| Compound | Case | Functional | Remark | Result |
|---|---|---|---|---|
| Cl/Cu(100) at a coverage of 1.0 atoms/nm² | recoil ejection of Cu from the surface, out-of-plane outward kick to Cu, recoil energy 5.337 eV, surface bonds 8 Cu-Cu and 1 Cu-Cl, 1.67 Å below the highest atom, 1.01 nm² cell, T 0 K, one MD run | r2SCAN molecular dynamics | - | ΔE_pot at 14.33 fs 0.52 eV; ΔE_pot at 26.5 fs 1.23 eV; ΔE_pot at 42.7 fs 1.74 eV; ΔE_pot at 60.83 fs 2.56 eV; ΔE_pot at 82.05 fs 3.47 eV; ΔE_pot at 107.79 fs 4.13 eV |
| rearranged form of bare β-Si3N4(0001) | recoil ejection of Si from the surface, kick along the outward normal to the Si atom, which has 3 Si-N bonds to the surface and lies 0.66 Å below the highest atom, 1.50 nm² cell at 0 K, one trajectory after a recoil of 17.81 eV | r2SCAN molecular dynamics | - | ΔE_pot at 44.06 fs 11.55 eV; ΔE_pot at 58.09 fs 11.46 eV; ΔE_pot at 76.22 fs 11.64 eV; ΔE_pot at 87.84 fs 13.79 eV |
| amorphous HfO2 with 6.7 OH per nm², then modified (added HCl: 5.0 per nm²) | recoil ejection of HfCl2 from the surface, 7.127 eV kick of the HfCl₂ group as a whole away from the surface along its normal, attached through 4 Hf-O and 1 Hf-Cl bonds, Hf 1.85 Å below the topmost atom, 1.19 nm² cell at 0 K, one trajectory | r2SCAN molecular dynamics | may be off, as the trajectory didn't conserve energy well; a learned potential made the glass | ΔE_pot at 391.3 fs 5.07 eV; ΔE_pot at 488.8 fs 5.40 eV; ΔE_pot at 581.8 fs 5.60 eV |
| Cl/Al(110) at a coverage of 13.3 atoms/nm² | recoil ejection of AlCl from the surface, kick along the outward normal to the group fragment of 1 Al and 1 Cl as a whole with ligands that it shared with its neighbours, which has 6 Al-Al and 1 Cl-Al bonds to the surface and whose Al lies 5.69 Å below the highest atom, 0.90 nm² cell at 0 K, one trajectory after a recoil of 6.039 eV | r2SCAN molecular dynamics | may be off, as the trajectory didn't conserve energy well | ΔE_pot at 202.88 fs 3.55 eV; ΔE_pot at 245.74 fs 4.19 eV; ΔE_pot at 311.96 fs 4.31 eV; ΔE_pot at 397.67 fs 3.89 eV; ΔE_pot at 471.69 fs 3.93 eV; ΔE_pot at 534.02 fs 4.06 eV |
| bare rutile GeO2(110) | recoil ejection of Ge from the surface, kick along the outward normal to the Ge atom, which has 6 Ge-O bonds to the surface and lies 1.09 Å below the highest atom, 1.07 nm² cell at 0 K, one trajectory after a recoil of 9.053 eV | r2SCAN molecular dynamics | may be off, as the trajectory didn't conserve energy well | ΔE_pot at 195.11 fs 7.52 eV |
| one-layer-thick 2D WSe₂ | one impact of a neutral 15 eV Ar atom, along the surface normal, aim point offset 0.1 Å from the uppermost W atom, line of flight 1.84 Å from a top-layer Se and 1.87 Å from a second top-layer Se, substrate at 0 K, depths positive below the host's highest atom, negative above | r2SCAN molecular dynamics | one trajectory, not a mean | ΔE_pot at 1.3 fs -0.02 eV; ΔE_pot at 8.9 fs 0.09 eV; ΔE_pot at 16.7 fs 0.94 eV; ΔE_pot at 24.9 fs 4.39 eV; ΔE_pot at 35.9 fs 11.22 eV; ΔE_pot at 38.7 fs 11.86 eV |